[PBEsol] NaKI₂ in R3̄m, no. 166, neutral K vacancy (V(K)), 28-atom simulation cell: mean outward relaxation of the nearest neighbours around the defect = 0.057 Å, maximum host-atom displacement = 0.090 Å
[PBEsol] Al₆Sb₅As in Pm, no. 6, neutral Sb vacancy (V(Sb)) (site 4 of 5), 24-atom simulation cell: mean outward relaxation of the nearest neighbours around the defect = -0.245 Å, maximum host-atom displacement = 0.892 Å
[r2SCAN] MoWTaSi₆ in Cm, no. 8, neutral W-on-Si antisite defect (W(Si)) (next to 2 Mo, 5 Si and 3 Ta), 27-atom simulation cell: mean outward relaxation of the nearest neighbours around the defect = 0.023 Å, maximum host-atom displacement = 0.046 Å
[r2SCAN] HfZr2TiN4 in P4/mmm, neutral Hf vacancy, 32-atom cell: mean outward relaxation of the nearest neighbours around the defect = 0.076 Å, maximum host-atom displacement = 0.095 Å
[PBE] Al₂Ga₂N₃As in P3m1, no. 156, neutral As vacancy (V(As)), 32-atom simulation cell: mean outward relaxation of the nearest neighbours around the defect = -0.289 Å, maximum host-atom displacement = 0.407 Å
[PBEsol] Nb₂PbBaO₆ in P4/mmm, no. 123, neutral Pb vacancy (V(Pb)), 40-atom simulation cell: mean outward relaxation of the nearest neighbours around the defect = 0.050 Å, maximum host-atom displacement = 0.070 Å
[PBE] Bi₃AgNa₂S₆ in P1̄, no. 2, neutral Ag-on-Na antisite defect (Ag(Na)), 24-atom simulation cell: mean outward relaxation of the nearest neighbours around the defect = -0.058 Å, maximum host-atom displacement = 0.094 Å
[rev-vdW-DF2] MoWSe₂Te₂ in P3m1, no. 156, neutral W-on-Mo antisite defect (W(Mo)), 24-atom simulation cell: mean outward relaxation of the nearest neighbours around the defect = 0.002 Å, maximum host-atom displacement = 0.007 Å
[PBE] AlCo in P4/mmm, no. 123, neutral Al vacancy (V(Al)), biaxial ε_∥ = -0.5% on (001), 32 atoms/cell: mean outward relaxation of the nearest neighbours around the defect = -0.009 Å, maximum host-atom displacement = 0.042 Å
[PBE] HfTiO4 in C2/m, neutral O vacancy (site 1 of 4), 36-atom cell: mean outward relaxation of the nearest neighbours around the defect = 0.002 Å, maximum host-atom displacement = 0.183 Å
[PBEsol] Al₄ZnCdO₈ in Cm, no. 8, neutral O vacancy (V(O)) (site 2 of 8), 28-atom simulation cell: mean outward relaxation of the nearest neighbours around the defect = 0.257 Å, maximum host-atom displacement = 0.527 Å
[r2SCAN] CuCaP in P6₃/mmc, no. 194, neutral Cu-on-P antisite defect (Cu(P)), 24-atom simulation cell: mean outward relaxation of the nearest neighbours around the defect = 0.100 Å, maximum host-atom displacement = 0.100 Å
[PBEsol] Zn₂CaAsSb in P3m1, no. 156, neutral Zn vacancy (V(Zn)) (4-fold site), 30-atom simulation cell: mean outward relaxation of the nearest neighbours around the defect = -0.193 Å, maximum host-atom displacement = 0.298 Å
[PBE] MoWO6 in P4mm, neutral O vacancy (next to 1 Mo), 32-atom cell: mean outward relaxation of the nearest neighbours around the defect = 0.496 Å, maximum host-atom displacement = 0.496 Å
[LDA] Ni₂Hf₃Si₃ in Cmcm, no. 63, neutral Hf vacancy (V(Hf)) (16-fold site), 48-atom simulation cell: mean outward relaxation of the nearest neighbours around the defect = -0.021 Å, maximum host-atom displacement = 0.139 Å
[LDA] Be3Cu in C2/m, neutral Be vacancy (site 2 of 3), 24-atom cell: mean outward relaxation of the nearest neighbours around the defect = -0.037 Å, maximum host-atom displacement = 0.171 Å